DFT results

compound, symmetry, system, method, remark, result
4H-SiC, -, "Ag substituting for C (AgC), on the 2b site with 4 Si neighbours at a mean 1.88 Å", r²SCAN, this charge state isn't settled, "nearest-neighbour distance dNN of Ag (neighbour: Si), charge -1 2.28 Å; Ag off-site displacement, q = -1 0.34 Å"
LuRuB2, Pnma, "r2SCAN structure, axes b < a < c", r2SCAN with spin–orbit coupling + Boltzmann transport with a constant mean free path, the same calculation in r2SCAN missed its lab check, "Hall carrier density at 295 K from the absolute value of the average Hall coefficient 1.60 ×10²² cm⁻³; μ_Hall/ℓ (T = 295 K, MFP ℓ in nm) 1.62 cm² V⁻¹ s⁻¹"
InGaZnO4 quenched into the amorphous state at 3 K ps⁻¹, -, "O vacancy (charge +1; the missing O was bonded to 1 Ga and 2 Zn; nearest metals Ga at 1.5 Å, Zn at 2.0 Å, Zn at 2.0 Å, Ga at 2.9 Å and Ga at 3.0 Å)", HSE06 on r2SCAN geometries, not checked against measurements; a learned potential made the glass; this form is never the stable one in HSE06, "standard deviation of the complete electron paramagnetic resonance line shape from hyperfine coupling to indium, gallium and hydrogen nuclei 83.2 mT; second-moment width √M2 of the full In, Ga and H ESR hyperfine envelope omitting the nucleus with the largest share of M2 18.8 mT; normalized participation ratio of the spin density (~170-atom cell) 0.040"
adsorbed CH3CH(CH3)OH on a molybdenum (110) surface already covered with 1.7 ethylbenzene molecules per square nanometer, -, "1.75 nm² cell, PhEt: ethylbenzene", r2SCAN+rVV10//rev-vdW-DF2, the same calculation in rev-vdW-DF2 missed its lab check on clean surfaces; the search may have missed a lower arrangement of the layer; the clean surface's cell may differ in width, adsorption energy difference from the bare surface (positive if weaker) 0.26 eV
monoclinic indium aluminum nitride (InAl7N8), Cm, "As interstitial defect (As_i), an ordered alloy", r2SCAN with HSE06 band edges, a lower state may be missing, "zero-phonon energy for hole capture at a centre of charge 0 2.27 eV; reorganization energy for hole capture by the q = 0 defect 0.61 eV; ⟨ħω⟩ (h⁺ capture, initial q = 0) 73 meV; Huang–Rhys factor (lower bound) for hole capture in the 0 charge state 8.4; ΔEb (classical, nonradiative hole capture, q = 0) 1.12 eV; emission FWHM at 300 K for hole capture in charge state 0 0.53 eV"
gas-phase ion-pair formation e⁻ + InCl2(NEtMe) → InCl2⁻ + NEtMe⁺ (rearranged) + e⁻, -, -, PBE0-D3(BJ)//ωB97X-D3(BJ), not checked against measurements, thermodynamic energy threshold E_thr at 0 K 4.27 eV
bare Ru(0001), -, "Cl atom (bonded to Zr, and to Ru of the surface; one of 2 alike) of intact adsorbed ZrCl4, coverage 0.99 per nm²", r2SCAN+rVV10, -, bond distance R(Cl–Zr) 2.52 Å; r(Cl_ads–Ru_surf) 2.54 Å; height h above the top non-H atom of the adsorbate-free slab 2.6 Å
an extra Ru atom in silicon-rich hydrogenated amorphous silicon nitride (SiN:H) with 13% H, -, Fermi level at mid-gap, HSE06 on r2SCAN geometries, not checked against measurements; the glass is a bond-switching model, thermodynamically stable charge state 0.00 e